Simulation summary

Compound & Symmetry & Method & Remark & Result \\
\hline
PdCuO2 & I41/amd, No. 141 & r2SCAN+U & - & computed E_g (direct) 1.04 eV \\
Al2CS & P-3m1, No. 164 & HSE06 hybrid DFT & - & computed E_g (direct) 4.13 eV; ρ_calc 2.45 g/cc; signed distance to the hull of all other phases (positive above) -39 meV per atom \\
PbPoO3 & Cc, No. 9 & HSE06 hybrid DFT & - & computed E_g (direct) 3.56 eV \\
W2HgSmO8 & P-1, No. 2 & HSE06 hybrid DFT & 4f levels left out & computed E_g (direct) 4.16 eV; computed band gap in the presence of spin-orbit coupling 4.02 eV \\